Computed values

La3ZnO4 (P-43m)
functional: PBEsol
remark: doubtful: the cell and its end members may not have kept one structure
mixing energy relative to ZnO and LaO in the F-43m structure: -112.8 meV per atom